First-principles data

## Mo3NbS8 [P-6m2, #187]
PBE+D3(BJ) results
average volume per atom: 17.6 Å³ per atom

## ZrSnS4 [P-3m1]
PET-MAD-S 1.6 (machine-learned potential) results
remark: doubtful: it includes the strain energy of another functional's geometry
formation enthalpy: -1.17 eV atom⁻¹

## calcite-type SrCO3, uniaxially strained by +3% along [1-100], zero transverse strain
DFT (r2SCAN) results
electron effective mass m*: 0.65 m_e

## Hf2WSiO8 [I-4m2, #119]
LAK results
formation enthalpy: -2.99 eV atom⁻¹

## WHfSTe3, sheet
DFT (PBEsol) results
average nearest-neighbor distance: 2.593 Å
vertical height h between the lowest and highest atoms: 3.840 Å
lattice parameter a: 3.487 Å
length of lattice vector b: 6.239 Å
average of the 6 shortest interatomic distances from the Hf site: 2.746 Å

## Mg2C [Fm-3m, #225]
DFT (PBEsol) results
minimum optical phonon frequency ω_min at the Γ point (imaginary modes negative): 375.0 cm^-1

## ordered Ge0.5Si5.5C [R3m, #160], +2.4% biaxial strain parallel to (0001), zero out-of-plane strain
DFT (PBEsol) results
calculated band gap: 0.00 eV

## L10 NiCu [P4/mmm]
DFT (PBEsol) results
formation enthalpy: 0.05 eV atom⁻¹